Computed values

- Sb2Se2Te (space group R3m, rhombohedral): PET-OMat-S+D3(BJ) (machine-learned potential) softest optical mode frequency at q = 0 (negative if unstable) 50.00 1/cm
- Rb3LaCl6 (space group R-3, rhombohedral): DFT-PBEsol εs 6
- P4Se3 (space group Pnma): r²SCAN+D3(BJ) mass density 3.231 g/cc, nearest-neighbor distance averaged over all atoms 2.240 angstrom, lattice parameter a 9.351 angstrom, b lattice parameter 7.676 angstrom, c-axis lattice parameter 10.33 angstrom, average P-site bond length (3 nearest neighbors) 2.241 angstrom
- NbNi5 (space group F-43m, cubic): PET-OMat-S (machine-learned potential) (remark: without LO-TO splitting) highest-frequency Γ mode without LO–TO splitting 439 1/cm